RbLiWO4 (space group I-4)
functional: PBEsol
calculated bandgap: 4.97 eV